Simulation summary

## NbTiLa2Ge2 in P-4m2, (001) biaxial strain, ε∥ = +2%, ε⊥ = 0
HISS results
lowest ω_opt(Γ) (< 0 if imaginary): 80.50 cm-1

## caesium niobate in P4mm
HSE06 hybrid DFT results
lowest ω_opt(Γ) (< 0 if imaginary): 82.89 cm-1

## CuYBaSe3 in Cmcm, (001)-plane biaxial strain: -1%
r2SCAN meta-GGA results
lowest ω_opt(Γ) (< 0 if imaginary): 50.48 cm-1
⟨ε∞⟩: 6.757
polarization-averaged long-wavelength refractive index: 2.599

## BaPH in R3m
DFT (PBEsol) results
lowest ω_opt(Γ) (< 0 if imaginary): 137.2 cm-1

## CsAgPo in P4/nmm, +3% biaxial strain in the (001) plane, other dimensions held
HSE06 hybrid DFT results
lowest ω_opt(Γ) (< 0 if imaginary): 25.80 cm-1

## Ag2PbS2 in P-3m1
DFT-LDA results
lowest ω_opt(Γ) (< 0 if imaginary): 52.17 cm-1

## D022 tantalum trialuminide, (100)-plane biaxial strain: -1%
HSE06 hybrid DFT results
lowest ω_opt(Γ) (< 0 if imaginary): 169.8 cm-1

## ordered Mg0.2Zn0.8S0.6Se0.4 in R3m
r2SCAN meta-GGA results
lowest ω_opt(Γ) (< 0 if imaginary): 40.75 cm-1
average κL at room temperature: 11.74 W/m·K
lattice contribution to the thermal conductivity normal to the c axis at room temperature: 13.28 W/m·K
isotopically pure lattice thermal conductivity κ_pure at room temperature, averaged over x, y and z: 12.41 W/m·K